First-principles data

At the HSE06-D3(BJ)//r2SCAN+rVV10 level, the reaction Ge-O-H* + GaMe3 → Ge-O-GaMe2* + CH4 (next cycle's ligand exchange; following O-H* + GeCl4 → O-GeCl3* + HCl and then O-GeCl3* + H2O → O-GeCl2(OH)* + HCl and then O-GeCl2(OH)* + H2O → O-GeCl(OH)2* + HCl and then O-GeCl(OH)2* + H2O → O-Ge(OH)3* + HCl; the grafted Ge is bonded to one O of the surface) on α-cristobalite SiO₂(101) with a single-silanol surface concentration of 4.9 × 10¹⁴ cm⁻² (1.63 nm² cell) (remark: not checked against measurements) shows an energy of adsorption of the unreacted species (exothermic taken as negative) of -0.83 eV, a reaction energy with reactants and products at infinite separation of -1.33 eV, an overall reaction energy at the most favourable site found (isolated reactants → isolated products) of -1.67 eV, a pre-desorption reaction energy E_rxn (vs. separated reactants) of -1.56 eV and an E_des of the gas-phase product of 0.22 eV.